Calculated properties

cubic Ti1 W3 in Fm-3m / PBEsol+DMFT / largest lasting moment of a d shell in the paramagnet 0.118 μB / largest instantaneous moment of a d shell 1.587 μB / mass enhancement of the quasiparticles 1.046
cubic Co1 Mn2 Sn1 in F-43m, (111) in-plane biaxial strain of +1% / PBEsol+DMFT / largest lasting moment of a d shell in the paramagnet 3.590 μB / largest instantaneous moment of a d shell 3.733 μB
hexagonal Se2 Te2 V1 W1 in P-6m2 / PBEsol+DMFT / largest lasting moment of a d shell in the paramagnet 0.783 μB / largest instantaneous moment of a d shell 2.014 μB / mass enhancement of the quasiparticles 1.686
NbWS3Se in P3m1 / PBEsol+DMFT / largest lasting moment of a d shell in the paramagnet 0.232 μB / largest instantaneous moment of a d shell 1.699 μB / mass enhancement of the quasiparticles 1.137
LaLuFe2O6 in R32 / PBEsol+DMFT / largest lasting moment of a d shell in the paramagnet 4.643 μB / largest instantaneous moment of a d shell 4.675 μB
cubic Ga1 Mn1 Pt1 Rh1 in F-43m, using the MnRhPtAl cell parameters / PBEsol+DMFT / largest lasting moment of a d shell in the paramagnet 3.903 μB / largest instantaneous moment of a d shell 4.009 μB
monoclinic Se4 V1 Zr1 in C2/m / PBEsol+DMFT / largest lasting moment of a d shell in the paramagnet 1.101 μB / largest instantaneous moment of a d shell 2.023 μB / mass enhancement of the quasiparticles 1.892
cubic Co1 Fe1 Si1 Ta1 in F-43m / PBEsol+DMFT / largest lasting moment of a d shell in the paramagnet 0.718 μB / largest instantaneous moment of a d shell 1.768 μB / mass enhancement of the quasiparticles 2.204
cubic Ni3 Ta1 in Pm-3m / PBEsol+DMFT / largest lasting moment of a d shell in the paramagnet 0.109 μB / largest instantaneous moment of a d shell 1.050 μB / mass enhancement of the quasiparticles 1.181
hexagonal Se1 Ti1 in P-6m2 / PBEsol+DMFT / largest lasting moment of a d shell in the paramagnet 0.070 μB / largest instantaneous moment of a d shell 1.619 μB / mass enhancement of the quasiparticles 1.230
tetragonal Mn3 Si4 in I4/mmm / PBEsol+DMFT / largest lasting moment of a d shell in the paramagnet 0.426 μB / largest instantaneous moment of a d shell 1.832 μB / mass enhancement of the quasiparticles 1.365
hexagonal Cr3 N1 in P6$_3$22 / PBEsol+DMFT / largest lasting moment of a d shell in the paramagnet 0.381 μB / largest instantaneous moment of a d shell 2.063 μB / mass enhancement of the quasiparticles 1.484